DFT results

DFT (LDA) run on Mg2CdS3 [Cmc21] (remark: doubtful: it includes the strain energy of another functional's geometry) finished: E_mix (ref. CdS and MgS, both P63mc) = 0.171 meV/atom